Cs3LiHfO4 in P21/m, (100) surface
functional: DFT (r2SCAN)
surface energy γ: 0.2 J m-2

Cd2YKTe4 in P-3m1, No. 164
functional: hybrid DFT (HSE06)
calculated VBM–CBM gap: 2.0 eV

AlCuSi2As4 in P-42c, No. 112
functional: DFT (r2SCAN)
calculated minimum direct band gap: 0.64 eV

Ti2BiAgO6 in R3, No. 146
functional: optB86b-vdW
magnetization M: 0.0 μB per atom

CaAl3NO2F12 in R-3m, No. 166
functional: hybrid DFT (HSE06)
calculated VBM–CBM gap: 5.4 eV

CsGaSi7Te12 in P1
functional: hybrid DFT (HSE06)
calculated minimum direct band gap: 2.47 eV
bandgap calculated with spin–orbit coupling (SOC): 2.43 eV
crystallographic density Dx: 3.36 g cm⁻³
energy relative to competing phases: 22 meV/atom

Os3Nb2Zr3 in P63/mcm, No. 193
functional: DFT-PBEsol
volume per atom: 18 Å³/atom

Ag7Mg in Fm-3m, No. 225
functional: revTPSS
heat of formation: -0.1 eV per atom

PbGa2Al2O7 in C2/c
functional: DFT (r2SCAN)
magnetization M: 0.0 μB per atom

Ti2Cu3Na6GeO12 in P-1, No. 2
functional: r2SCAN+U
lowest optical phonon frequency at Γ: 138 cm⁻¹

silicon telluride (Si2Te3) in R-3m, No. 166
functional: r2SCAN+D4
volume per atom: 26 Å³/atom

Rb2Cs4O in I4/mmm, No. 139
functional: DFT (r2SCAN)
volume per atom: 73 Å³/atom

cesium zirconate (Cs2ZrO3) in Cmcm, No. 63, (110) facet
functional: r2SCAN+rVV10
valence band maximum below the vacuum level: 3.4 eV

RhCoFe2(001) slab in Pmma, No. 51
functional: DFT (r2SCAN)
WF: 4.9 eV

Na2CuSb in Cmcm, temperature: 300
functional: r2SCAN+rVV10
largest principal value of the r2SCAN BTE lattice thermal conductivity tensor at 300 K: 1.84 W/(m K)
isotope-pure κph at T = 300 K, averaged over directions (BTE, r2SCAN): 1.53 W/(m K)
τ_4ph⁻¹/τ_tot⁻¹ for heat-carrying modes (r2SCAN-BTE, T = 300 K): 14.4 %
κ-weighted median phonon MFP (r2SCAN, BTE, 300 K): 19.3 nm
κ_lat along the a axis at 300 K from the phonon Boltzmann equation in r2SCAN: 1.39 W/(m K)
b-axis κl at T = 300 K obtained by solving the BTE with the r²SCAN functional: 1.35 W/(m K)

Si5Se6S4 in I-4, No. 82
functional: DFT (r2SCAN)
magnetization M: 0.0 μB per atom